crystal, symmetry, case, method, remark, result
HfSiO4, I41/amd, "P on Si's site next to a vacancy of Hf, charge 0, spin 1/2, about C1 symmetry, nucleus: Si with 4 O at 1.61 to 1.70 Å, 1.7 Å from the atom with the most spin", DD-PBE0 on HSE06 geometries, this charge is never the stable one; the isotropic part lacks core polarization, ²⁹Si isotropic hyperfine coupling constant 33.0 MHz; silicon-29 dipolar hyperfine coupling constant (A∥ − A_iso)/2 -0.98 MHz
6.25 cat% Sr-doped polar orthorhombic HfO2 (Pca21) with charge-compensating vacancies on 3.12% of the oxygen sites and dopants sequentially filling neighboring cation layers perpendicular to the c axis, -, "stress-free Hf30Sr2O62 supercell, uniform polarization switching through the Pbcm phase, oxygen passing through the cation planes", r2SCAN+rVV10, -, cell volume per cation at the saddle point 32.97 Å3; theoretical energy band gap (at the transition state) 3.83 eV
"layered hexagonal GaN co-doped with 12.5 cat% Li and 25 cat% Si, held flat", -, "relaxed lattice parameters and positions (zero stress), one Ga30Si12Li6N48 SQS, no configurational averaging", HSE06 on r2SCAN+rVV10 geometries, not checked against measurements, "ΔEv relative to wurtzite (anion alignment) -0.38 eV; shift of the conduction band minimum from its wurtzite-phase value, referenced to the anions -0.24 eV"
Si3H8* + Cl* → SiH3SiH2SiH2* + HCl* step on Si-terminated Mo3Si(110) bearing a Cl precoverage of 8.9 atoms per nm², -, slab cell with a surface area of 1.35 nm², rev-vdW-DF2, "the barrier may be too high, as the path starts above the reactants' lowest state; the layer rearranges into a higher form than its reference, and a lower one may exist", "breaking Si-H bond distance at the TS 1.89 angstrom; length of the forming H-Cl bond in the transition state 1.45 angstrom; absolute value of the transition-state imaginary frequency, frozen slab 550 cm⁻¹; net Bader charge of the adsorbate at the transition state -0.23 e; ZPE(TS) − ZPE(reactant state) -0.09 eV"